Calculations on Br2ClInSn (Imm2, orthorhombic) with r2SCAN+rVV10 shifted to the HSE06 gap yield a refractive index at 589 nm for light polarized along a of 2.75, a refractive index along the b axis at 589 nm of 2.69 and a c-axis refractive index at 589 nm of 2.88.
With r2SCAN+rVV10 shifted to the HSE06 gap, we obtain for BrPRa2 (R-3m, rhombohedral) a n_⊥c (λ = 589 nm) of 2.69 and a c-axis refractive index at 589 nm of 2.57.